Computed values

crystal	symmetry	system	functional	RPBE reaction energy for formation from the competing phases [meV atom⁻¹]
CaSm4Ni2B6	R-3m	compare: mixture	RPBE against the same mixture	64